DFT results

Al2CuCo (No. 123) by optB86b-vdW+SOC → total magnetic moment per atom 0.10 μB per atom
MoMnPb2O6 (No. 87) by DFT-HSE06 (remark: doubtful) → total magnetic moment per atom 0.31 μB per atom